Crystal & Symmetry & Theory & Result \\
\hline
tetragonal LaPd3B & P4mm & r2SCAN meta-GGA & elastic constant C11 198 GPa; elastic constant C12 120 GPa; elastic constant C13 112 GPa; elastic constant C33 197 GPa; elastic constant C44 36.3 GPa; elastic constant C66 63.3 GPa \\
orthorhombic Mg4PdGa2 & Cmmm & r2SCAN meta-GGA & elastic constant C11 107 GPa; elastic constant C12 49.1 GPa; elastic constant C13 35.3 GPa; elastic constant C22 111 GPa; elastic constant C23 36.9 GPa; elastic constant C33 116 GPa \\